{"formula": "rhombohedral perovskite RbGeI3", "xc": "GGA-PBEsol", "conduction-band effective mass [m_e]": 0.14}
{"formula": "La2ScAlO6", "sg": "I4/m, #87", "case": "biaxially strained by +2% in the (001) plane", "xc": "HSE", "calculated Eg (direct) [eV]": 5.155}
{"formula": "Pb3Zr2SnO9", "sg": "P4mm, #99", "xc": "GGA-PBE", "conduction-band effective mass [m_e]": 0.34}
{"formula": "ordered Sc0.75In0.25N", "sg": "C2/m, #12", "case": "biaxially strained by -1% in the (001) plane", "xc": "LDA", "directionally averaged hole effective mass (harmonic mean) [m_e]": 0.562}
{"formula": "ReWS2Se2", "sg": "P3m1", "case": "at 6 GPa", "xc": "PBE+D3(BJ)", "density of states N(E) averaged over approximately EF ± 0.2 eV [states/eV per atom]": 0.410}
{"formula": "NaCaBr3", "sg": "Pm-3m, #221", "xc": "r²SCAN", "conduction-band effective mass [m_e]": 0.44}
{"formula": "ordered Na1.5Li1.5As", "sg": "P3m1, #156", "xc": "r²SCAN", "conduction-band effective mass [m_e]": 0.16}
{"formula": "ordered Cd0.5Zn0.5S0.5Se0.5", "sg": "P3m1, #156", "case": "biaxially strained by +1.2% in the (0001) plane", "xc": "GGA-PBE", "perpendicular strain ε⊥ along the (0001) normal [%]": -0.833}